Simulation summary

| formula | space group | system | theory | remark | ΔE_sub [eV] |
|---|---|---|---|---|---|
| ZrSnS3Se | P3m1, #156 | Sb substitutional on Se, 1 of 4 replaced | LDA | doubtful: it includes the strain energy of another functional's geometry | 1.47 |
| CSi3 | R3m, #160 | P substitutional on Si (next to 3 C), 1 of 21 replaced | PBE | - | 1.03 |
| Mg2CdZn3O6 | P3m1, #156 | F substitutional on O (site 3 of 6), 1 of 18 replaced | PBE | - | -0.32 |
| Sn4S7Se | R3m, #160 | Sb substitutional on Sn (next to 6 S), 1 of 8 replaced | PBEsol | doubtful: it includes the strain energy of another functional's geometry | 1.03 |
| Co3NiSi8 | Pm-3m, #221 | Zn substitutional on Si, 1 of 16 replaced | PBEsol | - | 1.24 |
| Pt3S2Se4 | P-3m1, #164 | Sn substitutional on Pt (next to 6 Se), 1 of 12 replaced | PBE+D3(BJ) | - | 0.10 |
| zinc blende GaSb | F-43m, #216 | Sn substitutional on Ga, 1 of 16 replaced | PW91 | doubtful: it includes the strain energy of another functional's geometry | 0.55 |
| Mg3CTe | Pm-3m, #221 | Se substitutional on Te, 1 of 8 replaced | PBEsol | - | -0.61 |
| Cu2AlGaSe4 | I-4, #82 | Te substitutional on Se, 1 of 16 replaced | PET-OMat-S (machine-learned potential) | - | 0.62 |
| WMoS3Te | P3m1 | Sb substituting for W (next to 3 S and 3 Te), 1 in 6 | PBE+D3(BJ) | - | 4.15 |
| alpha-Si3N4 | - | S substitutional on N (site 2 of 4), 1 of 16 replaced | MACE-MPA-0 (machine-learned potential) | - | 3.66 |
| La4Pb3 | I-43d, #220 | Ga substitutional on Pb, 1 of 12 replaced | r2SCAN | - | 1.00 |
| ZrVF6 | I4/mmm, #139 | Ta substitutional on Zr, 1 of 4 replaced | PBEsol | - | 4.15 |
| Ga3AlP4 | Amm2 | Sn substituting for Ga (site 2 of 2), 1 in 12 | PBEsol | doubtful: it includes the strain energy of another functional's geometry | 1.61 |
| CsHg2 | Fd-3m, #227 | K substitutional on Cs, 1 of 8 replaced | PET-OMAD-S (machine-learned potential) | - | -0.05 |
| PdBi | P63/mmc, #194 | As substitutional on Bi, 1 of 16 replaced | PBE | - | 0.28 |
| CoAl3 | Pm-3m, #221 | Pb substitutional on Al, 1 of 24 replaced | PBEsol | - | 2.63 |
| SiC | I4/mmm, #139 | N substitutional on C, biaxial ε∥ = +2% on (001), doping level 1/16 | PBE+D3(BJ) | - | -2.02 |
| W4S7Te | P3m1, #156 | Br substitutional on S (site 2 of 7), 1 of 21 replaced | PBE | doubtful: it includes the strain energy of another functional's geometry | 2.13 |
| Sn2PtS4Se2 | P3m1, #156 | Bi substitutional on Se (next to 3 Pt), 1 of 8 replaced | SevenNet-l3i5 (machine-learned potential) | doubtful: it includes the strain energy of another functional's geometry | 0.43 |
| Mg2VBr6 | P-31m | Cd substituting for Mg, 1 in 6 | r2SCAN | doubtful: it includes the strain energy of another functional's geometry | 2.06 |
| KRb2Au3Sb2 | R-3m, #166 | Sr substitutional on K, 1 of 4 replaced | LDA | doubtful: it includes the strain energy of another functional's geometry | 0.42 |
| Ge2Sc2Te5 | P-3m1, #164 | Mg substitutional on Sc, 1 of 8 replaced | SCAN | doubtful: it includes the strain energy of another functional's geometry | 1.91 |
| zinc blende GaAs | F-43m, #216 | Sb substitutional on As, 1 of 16 replaced | PBE+D3 | doubtful: it includes the strain energy of another functional's geometry | 0.55 |